monoclinic ordered W<sub>0.5</sub>Mo<sub>0.5</sub>Te<sub>2</sub> (#11), [100] axis strained uniaxially by +4.5%; PBE+D3(BJ); cell length a: 6.579 Å; lattice constant b: 3.438 Å; c: 13.25 Å; theoretical density: 8.792 g/cm^3; average nearest-neighbour interatomic distance: 2.735 Å; shortest bond length from Mo to its first coordination sphere: 2.700 Å
orthorhombic WMoRhCo intermetallic (#47), pressure: 7.5 GPa; DFT-PBE; cell length a: 3.811 Å; lattice constant b: 3.786 Å; c: 3.777 Å; theoretical density: 13.45 g/cm^3; average nearest-neighbour interatomic distance: 2.674 Å; average distance from the W site to its 12 nearest neighbors: 2.681 Å
orthorhombic TiNiSi<sub>4</sub> (titanium nickel silicide) (#38), pressure: 2 GPa; DFT-PBE; cell length a: 3.600 Å; lattice constant b: 3.540 Å; c: 12.52 Å; theoretical density: 4.555 g/cm^3; average nearest-neighbour interatomic distance: 2.461 Å; shortest bond length from Ni to its first coordination sphere: 2.439 Å
24R-SiC (R3m); DFT-PBE; cell length a: 3.094 Å; c: 60.71 Å; theoretical density: 3.175 g/cm^3; average nearest-neighbour interatomic distance: 1.895 Å; shortest bond length from C to its first coordination sphere: 1.894 Å; first-shell C bond distance (max.): 1.902 Å [measured: a = 3.079, c = 67.996 Å (27R); SiC (6H, P63mc): density 3.211 g/cm³ (theoretical full density)]
K2Co4Zn2O7 (P42/mnm); PBE+U; cell length a: 10.94 Å; c: 3.387 Å
β-dimolybdenum nitride, -1.5% biaxial strain parallel to (001); DFT-PBEsol; cell length a: 4.152 Å; c: 8.082 Å; theoretical density: 9.815 g/cm^3; average nearest-neighbour interatomic distance: 2.077 Å; shortest bond length from N to its first coordination sphere: 2.077 Å; first-shell N bond distance (max.): 2.090 Å [measured: unstrained Mo2N (tetragonal, I41/amd): a = 4.21, c = 8.06 Å; unstrained Mo2N (β, tetragonal, I41/amd): density 9.3 g/cm³]
monoclinic Ba<sub>2</sub>Bi<sub>2</sub>O<sub>2</sub>Se<sub>3</sub> (#12), [010] axis strained uniaxially by -1.5%; DFT-PBEsol; cell length a: 14.03 Å; lattice constant b: 4.107 Å; c: 9.781 Å; theoretical density: 6.833 g/cm^3; average nearest-neighbour interatomic distance: 2.484 Å; shortest bond length from Ba to its first coordination sphere: 2.588 Å
TbIrCoSi2 (P4/nmm); DFT-PBE; cell length a: 4.090 Å; c: 9.598 Å
orthorhombic La<sub>2</sub>Ni<sub>3</sub>Si<sub>6</sub> (lanthanum nickel silicide) (#63); DFT-PBE; cell length a: 5.525 Å; lattice constant b: 25.25 Å; c: 5.509 Å
triclinic NaVGe<sub>3</sub>O<sub>8</sub> (#2); PBE+U; cell length a: 7.612 Å; lattice constant b: 8.004 Å; c: 8.286 Å
CuBrCl, atomically thin sheet; DFT-PBEsol; cell length a: 3.906 Å; lattice constant b: 6.132 Å; average nearest-neighbour interatomic distance: 2.296 Å; thickness between the outermost atoms: 3.013 Å
InAg7O4 (C2/m), at 5 GPa; DFT-PBE; cell length a: 7.362 Å; lattice constant b: 6.181 Å; c: 9.579 Å; theoretical density: 7.363 g/cm^3; average nearest-neighbour interatomic distance: 2.091 Å; shortest bond length from In to its first coordination sphere: 2.238 Å
hexagonal Mn<sub>3</sub>Ni<sub>3</sub>SbP<sub>2</sub> (#174), +1.2% biaxial strain parallel to (0001); DFT-PBE; cell length a: 6.197 Å; c: 3.473 Å; theoretical density: 7.541 g/cm^3; average nearest-neighbour interatomic distance: 2.360 Å; shortest bond length from Sb to its first coordination sphere: 2.448 Å; first-shell Sb bond distance (max.): 2.755 Å
Fe5CoB6 (Amm2); DFT-PBE; cell length a: 8.905 Å; lattice constant b: 2.886 Å; c: 7.434 Å; theoretical density: 7.006 g/cm^3; average nearest-neighbour interatomic distance: 1.969 Å; shortest bond length from Fe to its first coordination sphere: 2.113 Å
rhombohedral ordered Ga<sub>0.5</sub>Al<sub>0.5</sub>As<sub>0.25</sub>Sb<sub>0.75</sub> (#160); DFT-PBEsol; cell length a: 4.271 Å; c: 41.78 Å; theoretical density: 4.784 g/cm^3; average nearest-neighbour interatomic distance: 2.583 Å; shortest bond length from As to its first coordination sphere: 2.462 Å; first-shell As bond distance (max.): 2.566 Å
rhombohedral Y<sub>3</sub>LuO<sub>6</sub> (yttrium lutetium oxide) (#146); DFT-PBE; cell length a: 5.760 Å; c: 15.09 Å; theoretical density: 6.176 g/cm^3; average nearest-neighbour interatomic distance: 2.220 Å; shortest bond length from Y to its first coordination sphere: 2.233 Å; first-shell Y bond distance (max.): 2.368 Å
PdPtSe2S2, sheet, +0.75% uniaxial strain along a shortest lattice vector; DFT-PBEsol; cell length a: 5.555 Å; lattice constant b: 5.617 Å; average nearest-neighbour interatomic distance: 2.282 Å; thickness between the outermost atoms: 1.634 Å; shortest bond length from Se to its first coordination sphere: 2.389 Å; first-shell Se bond distance (max.): 2.417 Å
trigonal SnGe<sub>3</sub>Si<sub>8</sub> (#156); DFT-PBE; cell length a: 3.979 Å; c: 19.55 Å; theoretical density: 3.478 g/cm^3; average nearest-neighbour interatomic distance: 2.411 Å; shortest bond length from Sn to its first coordination sphere: 2.519 Å; first-shell Sn bond distance (max.): 2.611 Å
tetragonal BaYMn<sub>2</sub>O<sub>5</sub> (barium yttrium manganese oxide) (#123); DFT-PBEsol (remark: not the ground state); cell length a: 3.876 Å; c: 7.383 Å; theoretical density: 6.228 g/cm^3; average nearest-neighbour interatomic distance: 2.099 Å; shortest bond length from Mn to its first coordination sphere: 1.954 Å; first-shell Mn bond distance (max.): 2.024 Å
LiFePO4 (Fdd2), spins alternating (001) planes; DFT-PBE; cell length a: 5.666 Å; lattice constant b: 11.28 Å; c: 9.343 Å; theoretical density: 3.510 g/cm^3; average nearest-neighbour interatomic distance: 1.706 Å [measured: LiFePO4 (triphylite, Pnma): density 3.6 g/cm³]
orthorhombic ordered Mg<sub>0.75</sub>Cd<sub>0.25</sub>F<sub>2</sub> (#65), [100] axis strained uniaxially by +4.5%; DFT-PBEsol; cell length a: 6.998 Å; lattice constant b: 6.786 Å; c: 6.251 Å; theoretical density: 3.774 g/cm^3; average nearest-neighbour interatomic distance: 2.032 Å; shortest bond length from Mg to its first coordination sphere: 2.018 Å
Mn (P4132); DFT-PBEsol; cell length a: 5.961 Å; theoretical density: 8.615 g/cm^3; average nearest-neighbour interatomic distance: 2.335 Å [measured: a = 6.289 Å (β, X-ray diffraction); Mn (I-43m): density 7.42 g/cm³ (293 K)]
BiNbO4 (I-4m2), at 10 GPa; DFT-PBE; cell length a: 3.942 Å; c: 11.67 Å; theoretical density: 6.698 g/cm^3; average nearest-neighbour interatomic distance: 2.016 Å; shortest bond length from O to its first coordination sphere: 1.977 Å; first-shell O bond distance (max.): 2.184 Å [measured: BiNbO4 (phase not stated) at ambient pressure: density 7.297 g/cm³ (from XRD lattice parameters)]
WMo7N8 (P3m1); DFT-PBE; cell length a: 5.744 Å; c: 5.667 Å; theoretical density: 9.922 g/cm^3; average nearest-neighbour interatomic distance: 2.148 Å; shortest bond length from N to its first coordination sphere: 2.125 Å; first-shell N bond distance (max.): 2.223 Å